Simulation summary

Calculations on an O atom (bonded to 1 In, 1 Ga and 1 Zn; 3.80 Å from the defect) at an O vacancy (charge +2; the missing O was bonded to 1 In, 2 Ga and 1 Zn; nearest metals Ga at 2.3 Å, In at 2.4 Å, Ga at 2.5 Å, Ga at 2.8 Å and Zn at 2.9 Å) in a-InGaZnO4 with r²SCAN (remark: not checked against measurements; a learned potential made the glass; without the cell's charged background, about 0.2 eV higher per unit of positive charge; with the core hole its sign may differ) yield an initial-state chemical shift of the O 1s binding energy from its mean in the defect-free film of -0.02 eV and a defect-induced initial-state shift in the O 1s binding energy of the same atom of 0.15 eV.